Calculated properties

[B3LYP-D4/C-PCM] first transition state in the aqueous cleavage of the Ti-N bond of Ti(OH)3-NHTi(OH)3 (a cluster model of the oxidised surface of a nitride of Ti) by NH2OH (by its O), 3 further explicit waters, etchant at 1 mol/L, a path on which the metal first binds the new group; at this point: Ti-O forms and H transfer: distance between the central Ti and the leaving N = 2.218 Å, modulus of the imaginary frequency ωi = 622 cm-1, interatomic distance r(Ti-O) for the developing bond = 2.591 Å, ∠(incoming group···central atom–leaving group) = 86 °